{"compound": "rhombohedral Ag6RuF12", "space_group": "R-3", "method": "DFT (r2SCAN)", "m* of holes parallel to the (001) plane [mₑ]": 17}
{"compound": "rhombohedral Ca3BiRu4O14", "space_group": "R-3m", "method": "DFT (r2SCAN)", "m* of holes parallel to the (001) plane [mₑ]": 0.55, "m_h* along c [mₑ]": 46}
{"compound": "delta-magnesium borohydride", "method": "DFT (r2SCAN)", "m* of holes parallel to the (001) plane [mₑ]": 3.7, "m_h* along c [mₑ]": 2.4}
{"compound": "MoOSeCl7", "space_group": "P-1", "method": "r2SCAN+U+rVV10", "effective mass of holes in the b direction [mₑ]": 7.5}
{"compound": "orthorhombic KCuAlF6", "space_group": "Pnma", "method": "DFT (r2SCAN)", "effective mass of holes in the b direction [mₑ]": 20, "m_h* along c [mₑ]": 24}
{"compound": "Gd2GeB2O8", "space_group": "Pbcn", "method": "DFT (r2SCAN)", "effective mass of holes in the b direction [mₑ]": 7.5, "m_h* along c [mₑ]": 8.9, "hole effective mass along the a axis [mₑ]": 16}
{"compound": "rhombohedral Na2PbUO6", "space_group": "R3", "method": "DFT (r2SCAN)", "m* of holes parallel to the (001) plane [mₑ]": 1.1, "m_h* along c [mₑ]": 1.1}
{"compound": "monoclinic CsScP2SeS6", "space_group": "C2", "method": "r2SCAN+rVV10", "m_h* at 12° from [10−1] [mₑ]": 1.3, "m_h* at 4° from [101] [mₑ]": 2.1, "effective mass of holes in the b direction [mₑ]": 6.5}
{"compound": "tetragonal ReGaSi", "space_group": "P4/nmm", "method": "DFT (r2SCAN)", "m* of holes parallel to the (001) plane [mₑ]": 0.25, "m_h* along c [mₑ]": 30}
{"compound": "monoclinic Ag2SbPS4", "space_group": "Cm", "method": "DFT (r2SCAN)", "valence-band hole effective mass at an angle of 12° to the reciprocal axis c* [mₑ]": 0.71, "hole band mass in a direction inclined at 12° to [100] [mₑ]": 2.1, "effective mass of holes in the b direction [mₑ]": 3.5}
{"compound": "BaPtUO6", "space_group": "P-31c", "method": "DFT (r2SCAN)", "m* of holes parallel to the (001) plane [mₑ]": 1.8, "m_h* along c [mₑ]": 1.7}
{"compound": "BaMn2Fe4O11", "space_group": "Cc", "method": "r2SCAN+U", "effective mass of holes in the b direction [mₑ]": 1.1, "hole band mass in a direction inclined at 6° to [100] [mₑ]": 1.8, "valence-band hole effective mass at an angle of 6° to the reciprocal axis c* [mₑ]": 5.4}
{"compound": "monoclinic Tl3LaNp2S6", "space_group": "C2/m", "method": "r2SCAN+rVV10", "effective mass of holes in the b direction [mₑ]": 7.5, "hole band mass in a direction inclined at 9° to [100] [mₑ]": 10, "valence-band hole effective mass at an angle of 9° to the reciprocal axis c* [mₑ]": 44}
{"compound": "AgRhF4", "space_group": "P21/c", "method": "DFT (r2SCAN)", "m_h* at 9° from [101] [mₑ]": 1.3, "effective mass of holes in the b direction [mₑ]": 3.6, "m_h* at 18° from [10−1] [mₑ]": 5.2}
{"compound": "monoclinic Tl3TmBi2Se6", "space_group": "C2/m", "method": "r2SCAN+rVV10", "valence-band hole effective mass at an angle of 5° to the reciprocal axis c* [mₑ]": 0.46, "hole band mass in a direction inclined at 5° to [100] [mₑ]": 1.0, "effective mass of holes in the b direction [mₑ]": 1.2}
{"compound": "orthorhombic LaNbRh2Sb2", "space_group": "Pmn2_1", "method": "DFT (r2SCAN)", "m_h* along c [mₑ]": 0.72, "hole effective mass along the a axis [mₑ]": 2.2, "effective mass of holes in the b direction [mₑ]": 13}